cubic HfFe<sub>4</sub>Al intermetallic (F-43m), parallel magnetic moments / DFT-PBEsol / theoretical VBM–CBM gap 0.0 eV
orthorhombic S<sub>3</sub>SeZr<sub>2</sub> (Fmm2), under 12 GPa pressure / HSE06+D3(BJ) / theoretical VBM–CBM gap 0.0 eV
monoclinic copper mercury indium sulfide (CuHg<sub>2</sub>InS<sub>4</sub>) (Cm), -3.6% biaxial strain parallel to (100) / HSE03 / theoretical VBM–CBM gap 0.4 eV
trigonal tantalum tungsten tin sulfide (TaW<sub>2</sub>SnS<sub>8</sub>) (P3m1), uniaxially strained by +1% along [11-20] / r2SCAN+D3(BJ) / theoretical VBM–CBM gap 0.0 eV
C3H20Cl2N2O5Pt (P-1) / rVV10 / theoretical VBM–CBM gap 1.8 eV
trigonal Al<sub>5</sub>InNSb<sub>5</sub> (P3m1) / TPSS / theoretical VBM–CBM gap 0.0 eV
Pb2In2O5 (Immm) / evGW0@PBEsol / theoretical VBM–CBM gap 2.3 eV
hexagonal Fe<sub>6</sub>Ge<sub>4</sub>Si<sub>2</sub>Ti (P6/mmm), uniaxially strained by +3% along [1-100] / DFT-HSE06 / theoretical VBM–CBM gap 0.0 eV
Sr2SiGeH12 (R-3m), +2.4% biaxial strain in the (0001) plane, other dimensions held / DD-RSH-CAM / theoretical VBM–CBM gap 2.5 eV
tetragonal C<sub>2</sub>La<sub>3</sub>Si<sub>2</sub> (I4/mmm) / HISS / theoretical VBM–CBM gap 0.0 eV
rhombohedral cesium cadmium scandium chloride (Cs<sub>4</sub>CdSc<sub>2</sub>Cl<sub>12</sub>) (R-3m), applied [11-20]–[1-100] shear of +2.25% / DFT-HSE06 / theoretical VBM–CBM gap 5.0 eV
RbSrCl3 (P4/mbm) / PBE0 / theoretical VBM–CBM gap 6.9 eV
trigonal SnCl<sub>2</sub> (stannous chloride) (P-3m1) / LAK / theoretical VBM–CBM gap 2.4 eV; vs measured: SnCl2 (Pnma): band gap = 3.9 eV
tetragonal magnesium silver molybdenum selenide (MgAg<sub>2</sub>MoSe<sub>4</sub>) (I-4) / DFT-PBEsol (remark: not the ground state) / theoretical VBM–CBM gap 0.0 eV
trigonal BiGaGeSe (P3m1) / r2SCAN+D3(BJ) / theoretical VBM–CBM gap 0.4 eV
Fe3Pt4In (Pmmm) / DFT-r2SCAN / theoretical VBM–CBM gap 0.0 eV
3R-CCl<sub>2</sub>Lu<sub>2</sub> / B1WC / theoretical VBM–CBM gap 1.8 eV
Zr4NiGaN2 (P-6m2), +1.5% biaxial strain in the (0001) plane, other dimensions held / DFT-PBEsol / theoretical VBM–CBM gap 0.0 eV
tetragonal perovskite BTO, uniaxial strain ∥ [110]: +2.4%, transverse dimensions constant / GW (G₀W₀@PBE) / theoretical VBM–CBM gap 3.2 eV; vs measured: BaTiO3 (P4mm): band gap = 3.3 eV (n-type)
monoclinic C<sub>3</sub>H<sub>6</sub>NSb (C2/c), under 4 GPa pressure / r2SCAN+D3(BJ) / theoretical VBM–CBM gap 3.5 eV
hexagonal NbMnAl intermetallic (P6<sub>3</sub>/mmc) / DFT-HSE06 / theoretical VBM–CBM gap 0.0 eV
GeSe2 (Fdd2), +1.8% shear strain between [100] and [010] / WC / theoretical VBM–CBM gap 1.5 eV; vs measured: unstrained GeSe2 (amorphous): optical gap = 2.18 eV (298 K, Tauc gap)
tetragonal CCa<sub>6</sub>Mg<sub>2</sub>N (P4/mmm), under 0.5 GPa pressure / BLYP / theoretical VBM–CBM gap 0.0 eV
trigonal MoS<sub>2</sub>Se<sub>2</sub>Ti (P3m1), uniaxially strained by +3% along [11-20] / GW (G₀W₀@PBE) / theoretical VBM–CBM gap 0.0 eV